Computed values

When a surface W atom (bonded to 10 W, and to O of the adsorbate; 0.1 Å above the adsorbate-free surface's top heavy atom; one of 4 alike) beside reacted BuPO3H2 (split into C4H10O2P (on W) and OH (on W)) on pristine W(110) (coverage 0.67 per nm²) is calculated with r2SCAN+rVV10 (remark: other products may be lower), the length of the shortest tungsten–tungsten bond is 2.70 angstrom, the longest W–W bond length is 3.18 angstrom and the length of the W-O bond to the adsorbed species is 2.33 angstrom.